Computed values

| Crystal | Symmetry | System | measured | Theory | Remark | Result |
|---|---|---|---|---|---|---|
| ordered In₀.₂₅Ga₀.₇₅As₀.₂₅P₀.₂₅Sb₀.₅ | I2₁2₁2₁ | - | - | r2SCAN | doubtful: the gap is so narrow that the bands may be inverted | hole eff. mass (directional harmonic avg.) 0.063 m_e |
| Ba₂V₃O₉ | P2₁ | Mo-on-vanadium substitution (Mo_V) (site 2 of 3), 1 in 6 | - | r2SCAN | doubtful | ΔE_sub 1.77 eV |
| ordered Mg₀.₄Zn₀.₆O | Cm | Mn-on-Zn substitution (MnZn) (site 1 of 2), 1 in 9 | - | PBEsol | doubtful: it relaxed to a cell whose proportions differ from the given one's by over 8% | total magnetization of the cell 5.001 μB; largest single-site spin moment (m_max) 4.269 μB |
| Bi4Si3O12 | I-43d | Mg substituting for Bi, 1 in 8 | - | optPBE-vdW | - | total magnetization of the cell 0.922 μB; largest single-site spin moment (m_max) 0.044 μB |
| BaCu₂Si(010) | Pmmn | 13.1 Å film | - | HSEsol+SOC | - | calculated energy gap 0.00 eV |
| CdZnSSe | Pmn21 | (100) surface, 14.2 Å film | - | PBEsol | - | electron affinity χ 4.23 eV |
| Sb₂AsSe₂ | C2/m | - | - | MACE-MPA-0 (machine-learned potential) | doubtful: it includes the strain energy of another functional's geometry | E_form -0.15 eV per atom |
| RuB₂ | Pmmn | Li-on-Ru substitution (LiRu), 1 in 8 | - | r²SCAN-L | - | ΔE_sub 1.90 eV |
| Ag2MoBr6 | R-3 | sheet, 1 layer | - | optB86b-vdW+SOC | - | N(E) within ~0.2 eV of EF 0.634 states/eV per atom; largest single-site spin moment (m_max) 1.811 μB; maximum absolute m_orb over all atomic sites 0.080 μB |
| CdTe | Pbca | (001) surface, 8.0 Å film | CdTe (phase not stated): ionisation energy = 5.78 eV (p-type, quoted as hole affinity) | r2SCAN | - | ionization energy 5.71 eV |
| Hf₂VN₃ | P3̄m1 | - | - | r2SCAN | doubtful | cell length a 3.156 Å; lattice constant c 7.441 Å |
| KMnO₄ | - | thin (001)-oriented layer, about 11 Å thick | - | r2SCAN | - | electron affinity χ 5.62 eV |
| TaGe2 | P6222 | Na substituting for Ta, 11.1% Na | - | PBEsol | - | N(E) within ~0.4 eV of EF 0.320 states/eV per atom |
| TaV3Te8 | P-6m2 | neutral Te vacancy (site 2 of 4), 36-atom cell | - | HSE06+D3(BJ) | - | N(E) within ~0.4 eV of EF 0.299 states/eV per atom; spin polarisation near the Fermi level 13.57 %; total magnetization of the cell 10.15 μB; largest single-site spin moment (m_max) 1.756 μB |
| SrPt₂Si | P3₂12 | La-on-Sr substitution (LaSr), 1 in 9 | - | r2SCAN | - | cell length a 6.167 Å; lattice constant c 7.373 Å; avg. dopant–NN distance (20 neighbors) 3.519 Å; ΔV/V (per-atom volumes) -0.053 % |
| ZnCd₃Hg₂O₆ | Cm | - | - | r2SCAN | - | average electron effective mass 0.20 m_e |
| ordered NaIn₀.₅Ga₀.₅Se₂ | I4̄ | - | - | PET-OMat-S (machine-learned potential) | - | stiffness matrix element C44 14.87 GPa; isotropic Poisson ratio (VRH) 0.345; polycrystalline longitudinal sound velocity 3.219 km/s; shear sound speed (polycrystalline) 1.564 km/s; Debye temperature derived from elastic moduli 168.9 K |
| ordered WSe₁.₅Te₀.₅ | P6̄m2 | neutral W vacancy defect (VW) (site 3 of 3), 36-atom cell | - | revTPSS | doubtful: the moment doesn't fit the electron count, so bands are partly filled on this k-mesh | calculated HOMO-LUMO gap 0.000 eV |
| CaY₂ZrP₄ | P2/m | - | - | MS-B86bl | - | N(E) within ~0.4 eV of EF 0.144 states/eV per atom |
| Si2SO3 | C2 | - | - | RPA@r²SCAN | - | E_form -2.44 eV per atom |
| SrMg₄(001) | I4/m | 10.6 Å film | - | PET-OMAD-S (machine-learned potential) | - | γ_surf 0.51 J/m^2 |
| Cr2TaNbC4 | R-3m | (11-20) surface, 4.6 Å film | - | r²SCAN+rVV10 | - | workfunction 4.44 eV |
| Ba2AgZn3Sb4 | C222 | Sn substituting for Sb (site 1 of 3), 1 in 12 | - | PBEsol | - | N(E) within ~0.4 eV of EF 0.247 states/eV per atom |
| ordered Si₁.₅Ge₀.₅C(100) | Pmn2₁ | 7.8 Å film | - | HSE06 | doubtful: this k-mesh is coarse for a metal | ionization energy 5.27 eV |